* Te (P63mc): r2SCAN shifted to the HSE06 gap + SOC calculated absorption onset relative to the band gap 0.07 eV, optical absorption edge at 10 μm⁻¹ (direct transitions only) 0.58 eV, direct optical absorption coefficient α at λ = 589 nm 120 per μm, ideal solar cell efficiency for a 0.5 μm thick absorber with direct absorption only 4.3 %
* Ni5PdPt4 (P4/mmm): r2SCAN meta-GGA (remark: metallic, and in good metals electrons carry most of the heat) B/G 2.35, longitudinal acoustic velocity 4.82 km s⁻¹, transverse wave speed c_T 2.51 km s⁻¹, mean acoustic wave velocity 2.81 km s⁻¹, Debye temperature (Θ_D) 355 K, glass limit of κ_lat 0.99 W/(m K)
* Ru2PdGa4 (I4/mmm): r2SCAN meta-GGA ratio of absorption cross-section to particle volume for a small sphere suspended in water at wavelengths of 400 to 700 nm 19 μm²/μm³, ratio of absorption cross-section to particle volume for a small sphere suspended in water at wavelengths of 700 to 1350 nm 7.1 μm²/μm³
* monoclinic Y₃Pt₄Zn₂ (C2/m): r2SCAN meta-GGA V/N 19.9 Å³/atom